{"formula": "rhombohedral Ag6SrF8", "sg": "#148", "xc": "DFT (PBEsol)", "remark": "doubtful", "ε_∞ (isotropic average)": 4.170, "mean long-wavelength refractive index": 2.042}